Task: estimate the MACE-MPA-0 (machine-learned potential) result for inverse Heusler Mn2FeAl (space group F-43m, No. 216).
Answer: wavenumber of the lowest-lying optical phonon at the Brillouin zone centre (negative if imaginary) 170.3 cm⁻¹

Q: What does r2SCAN+D3(BJ) give for Mg2SnO4 (space group C2/m)?
A: The wavenumber of the lowest-lying optical phonon at the Brillouin zone centre (negative if imaginary) is 173.9 cm⁻¹, the mean clamped-ion dielectric constant is 3.123 and the n_avg (long-wavelength limit, mean over directions) is 1.767.

Q: What does r2SCAN give for AuInSe4 (space group C2/m, No. 12)?
A: The wavenumber of the lowest-lying optical phonon at the Brillouin zone centre (negative if imaginary) is -85.21 cm⁻¹.

Q: What does r2SCAN give for K2TlTaSe4 (space group I-42m, No. 121) (ε_biax = -3.6% in the (001) plane)?
A: The wavenumber of the lowest-lying optical phonon at the Brillouin zone centre (negative if imaginary) is 40.23 cm⁻¹, the mean clamped-ion dielectric constant is 5.290, the n_avg (long-wavelength limit, mean over directions) is 2.300 and the birefringence Δn (n_e − n_o) is 0.350.

Q: What does r2SCAN give for Ga3PAs2 (space group I-4m2, No. 119)?
A: The wavenumber of the lowest-lying optical phonon at the Brillouin zone centre (negative if imaginary) is 79.62 cm⁻¹, the isotropic average of the lattice thermal conductivity tensor at 300 K is 36.45 W/m·K, the lattice thermal conductivity perpendicular to the c axis at 300 K is 39.80 W/m·K and the mean phonon thermal conductivity κ_ph at 300 K, excluding phonon-isotope scattering is 37.30 W/m·K.

Q: What does LDA give for CaCu2SiS4 (space group I-42m, No. 121) (uniaxially strained by +1.6% along [100], zero transverse strain)?
A: The wavenumber of the lowest-lying optical phonon at the Brillouin zone centre (negative if imaginary) is 58.64 cm⁻¹.

Q: What does PBEsol give for Ti5MoN6 (space group P-62m, No. 189)?
A: The wavenumber of the lowest-lying optical phonon at the Brillouin zone centre (negative if imaginary) is 225.1 cm⁻¹.

Task: estimate the r2SCAN result for ScCa2BiO6 (space group R3, No. 146).
Answer: wavenumber of the lowest-lying optical phonon at the Brillouin zone centre (negative if imaginary) 169.8 cm⁻¹, mean clamped-ion dielectric constant 4.399, n_avg (long-wavelength limit, mean over directions) 2.098 and birefringence Δn (n_e − n_o) -0.028

Task: estimate the PBEsol result for Pb3SnO6 (space group R-3).
Answer: wavenumber of the lowest-lying optical phonon at the Brillouin zone centre (negative if imaginary) 69.34 cm⁻¹, mean clamped-ion dielectric constant 7.594 and n_avg (long-wavelength limit, mean over directions) 2.756

Q: What does PBEsol give for SrSnO3 (strontium tin oxide) (space group Imma, No. 74)?
A: The wavenumber of the lowest-lying optical phonon at the Brillouin zone centre (negative if imaginary) is 79.06 cm⁻¹, the mean clamped-ion dielectric constant is 4.469 and the n_avg (long-wavelength limit, mean over directions) is 2.114.

Q: What does HSE12 give for CdPt5As (space group P4/mmm, No. 123)?
A: The wavenumber of the lowest-lying optical phonon at the Brillouin zone centre (negative if imaginary) is 69.02 cm⁻¹.

Q: What does EAM (force field) give for Ag2AuCu (space group P4/mmm)?
A: The wavenumber of the lowest-lying optical phonon at the Brillouin zone centre (negative if imaginary) is 77.97 cm⁻¹.

Q: What does HISS give for VCr3B2 (space group Fmm2, No. 42) (+1.6% axial strain in the [001] direction)?
A: The wavenumber of the lowest-lying optical phonon at the Brillouin zone centre (negative if imaginary) is -124.1 cm⁻¹.

Q: What does SOGGA give for Ba2Au (space group P-3m1)?
A: The wavenumber of the lowest-lying optical phonon at the Brillouin zone centre (negative if imaginary) is 61.96 cm⁻¹.

Q: What does SevenNet-l3i5 (machine-learned potential) give for BaRh2Sn2 (space group I4/mmm, No. 139)?
A: The wavenumber of the lowest-lying optical phonon at the Brillouin zone centre (negative if imaginary) is 36.08 cm⁻¹.

Task: estimate the r2SCAN result for Hf3ZrCN3 (space group Pm-3m, No. 221) (ε_biax = -0.8% in the (110) plane).
Answer: wavenumber of the lowest-lying optical phonon at the Brillouin zone centre (negative if imaginary) 152.0 cm⁻¹

Task: estimate the r2SCAN result for ScZrN2 (space group P4/mmm, No. 123) (uniaxially strained by -1.5% along [110], zero transverse strain).
Answer: wavenumber of the lowest-lying optical phonon at the Brillouin zone centre (negative if imaginary) 243.6 cm⁻¹

Q: What does r2SCAN give for SrAu4P2 (space group R-3m, No. 166)?
A: The wavenumber of the lowest-lying optical phonon at the Brillouin zone centre (negative if imaginary) is -91.89 cm⁻¹.

Task: estimate the PET-MAD-S 1.6 (machine-learned potential) result for In2Ga2Sb3As (space group P3m1, No. 156) (ε_biax = +3% in the (0001) plane, all other strains zero).
Answer: wavenumber of the lowest-lying optical phonon at the Brillouin zone centre (negative if imaginary) 33.06 cm⁻¹

Task: estimate the HSE06 result for TiAgZn2 (space group Fm-3m).
Answer: wavenumber of the lowest-lying optical phonon at the Brillouin zone centre (negative if imaginary) 144.4 cm⁻¹

Q: What does LDA give for TaS2 (tantalum disulphide) (space group R-3m, No. 166) (ε_biax = -2.4% in the (0001) plane, all other strains zero)?
A: The wavenumber of the lowest-lying optical phonon at the Brillouin zone centre (negative if imaginary) is 237.8 cm⁻¹.

Task: estimate the r2SCAN result for stannite Cu2ZnSiTe4 (space group I-42m, No. 121) (uniaxially strained by +1.5% along [110], zero transverse strain).
Answer: wavenumber of the lowest-lying optical phonon at the Brillouin zone centre (negative if imaginary) 57.73 cm⁻¹

Task: estimate the PET-MAD-S 1.6 (machine-learned potential) result for In2AlGaSe4 (space group I-42m).
Answer: wavenumber of the lowest-lying optical phonon at the Brillouin zone centre (negative if imaginary) -37.60 cm⁻¹

Task: estimate the GFN1-xTB (tight binding) result for In6P5As (space group Pmm2, No. 25).
Answer: wavenumber of the lowest-lying optical phonon at the Brillouin zone centre (negative if imaginary) 35.07 cm⁻¹